Computed values

crystal, space group, case, theory, strain-induced change in total energy [meV/atom], mean in-plane stress σ_∥ (positive = tensile) [GPa]
BeCdGeS3O, P1, +2% biaxial strain in the (010) plane, r²SCAN, 5.080, 2.134